DFT results

PBE0-D3(BJ)/SMD//B3LYP-D4 with no outer waters and a literature proton hydration energy predicts that the loss of H⁺ from the neutral complex [SeO(OH)2] to give [SeO2(OH)]⁻ in water (remark: the same calculation in ωB97M-V/SMD missed its lab check; the method's mean absolute error on like measurements is 4.1 log units) has a −log₁₀ Ka (T = 25 °C) of 5.9.
B2GP-PLYP-D3(BJ)//ωB97X-D3(BJ) gives the gas-phase dissociative electron attachment e⁻ + InH2(NEtMe) → InH(NEtMe) + H⁻ (remark: not checked against measurements) a 0 K thermochemical threshold energy of 2.43 eV.
r2SCAN+rVV10//rev-vdW-DF2 gives tmeda adsorbed on Ni/Si-terminated NiSi(111) (tmeda: tetramethylethylenediamine) (remark: the same calculation in rev-vdW-DF2 missed its lab check on binding energies) a Gibbs adsorption energy within the harmonic approximation at 200 °C and 10 Pa of -0.41 eV, a Gibbs adsorption energy within the harmonic approximation at 300 °C and 10 Pa of -0.10 eV and a Gibbs adsorption energy within the harmonic approximation at 400 °C and 10 Pa of 0.20 eV.
HSE06 on r2SCAN geometries predicts that an In atom (bonded to 5 O; 2.86 Å from the defect) at interstitial H (charge +1; as a hydroxyl; nearest metals In at 2.5 Å, In at 2.5 Å, In at 2.6 Å, In at 2.7 Å and In at 2.8 Å) in amorphous In2O3 (remark: such values missed their lab check, which had only other elements; a learned potential made the glass) has an indium-115 quadrupolar coupling C_Q of -253 MHz.
r2SCAN predicts that tantalum nitride (P-6m2, #187) (WC-type structure, under a constant hydrostatic tension of 2 GPa, in tension along [2-1-10], other stresses relaxed, stress and strain counted from the hydrostatic state) has a true stress at 1% tensile strain of 5.68 GPa, a true stress at 2.5% tensile strain of 13.7 GPa, a true stress at 5% tensile strain of 26.1 GPa, a true stress at 7.5% tensile strain of 36.2 GPa, a true stress at 10% tensile strain of 44.7 GPa and a true stress at 12.5% tensile strain of 51.6 GPa.
CCSD(T)//ωB97X-D3(BJ) gives the process e⁻ + GaH2(PH3) → GaH2⁻ + PH3 (DEA, gas phase) (remark: not checked against measurements) a 0 K thermochemical threshold energy of -0.74 eV.
optB88-vdW//rev-vdW-DF2 gives the reaction Ir(acac)(CO)2* → Ir(CO)2* + acac* on Ir(211) (acac: acetylacetonate) (remark: this method puts whole depositions too far uphill) an energy change of the surface reaction, each species adsorbed on its own of -0.63 eV.
r2SCAN ΔSCF on r2SCAN+rVV10 geometries gives a Zr atom (in C6H17N2OZr; bonded to 2 N and O, and to 2 O of the surface) of the adsorbed product of the step O-Zr(NEtMe)3* + H2O → O-Zr(NEtMe)2(OH)* + HNEtMe (earlier: Zr(NEtMe)4 binds at O-H and loses NEtMe as HNEtMe) on low-cristobalite SiO2 (101) facet terminated by single silanols at 4.9/nm² (coverage 0.61 per nm²) (remark: its lab check passed, but had no case like this; its calibration, in a metal, may not carry over; the product may have lower forms; less sure for a transition metal in a compound) a BE(Zr 3d5/2) relative to E_vac of the surface prior to adsorption (single-line experimental calibration) of 186.31 eV.
ωB97M-V//ωB97X-D3(BJ) predicts that the gas-phase dissociative ionization e⁻ + AlH(NH3) → Al(NH3) + H⁺ + 2 e⁻ (remark: not checked against measurements; a structure keeps a stray imaginary mode) has a 0 K thermochemical threshold energy of 16.60 eV.
HSE06 on r2SCAN geometries predicts that an O atom (bonded to 3 Ga at 1.84 to 1.94 Å) (the 3rd highest in coupling of 3 such) in amorphous Ga-Zn oxide (Ga:Zn = 5:1) (defect-free, quenched sample 1) (remark: such values missed their lab check; a learned potential made the glass) has an oxygen-17 quadrupolar coupling C_Q of 5.98 MHz.
harmonic transition-state theory on r2SCAN+rVV10//rev-vdW-DF2 gives the reaction Al(CH3CH(CH2)CH3)3* → Al(CH3CH(CH2)CH3)2* + CH3CH(CH2)CH3* on Al-terminated θ-CuAl2(001) precovered with 1.6 CH3CH(CH2)CH3 per nm² (1.83 nm² cell) (remark: the same calculation in rev-vdW-DF2 missed its lab check on clean surfaces' barriers; the layer rearranges into a lower form than its reference; an adsorbed state may be short-lived; it may split as it lands; counts from the reactant's rearranged layer; the top may be too high, as its layer is in a higher form than the reactant's; no saddle, as the path falls straight to the products; may be too fast, as any rise to the separated fragments isn't counted) a log₁₀ of the forward rate constant kf (s⁻¹) at 200 °C of 9.6, a log₁₀ of the forward rate constant kf (s⁻¹) at 300 °C of 10.0 and a log₁₀ of the forward rate constant kf (s⁻¹) at 400 °C of 10.3.
r2SCAN gives Ca interstitial in a-Al2O3 (charge +2, mean over cells) (remark: a learned potential made the glass) a q_Bader(Ca) at the starting point of migration of 1.60 e, a net spin moment at the initial site of the migration path of 0 μ_B, a Ca nearest-neighbor distance before migration of 2.24 Å and a glass strain energy at the initial minimum of the migration path of 2.46 eV.